With PBE, we obtain for tetragonal Pb₃Zr₂SnO₉ in P4mm a CBM effective mass of 0.34 mₑ.

Calculations on orthorhombic ordered Sn₀.₅Si₀.₅O₂ in Pmn2₁ (-0.5% biaxial strain parallel to (001)) with PBE yield a CBM effective mass of 0.29 mₑ.

With PBEsol, we obtain for MgCu2SnS4 in I-4 a CBM effective mass of 0.09 mₑ.

With PBEsol, we obtain for tetragonal Ca₂ZrSnO₆ in P4/mmm a CBM effective mass of 0.33 mₑ.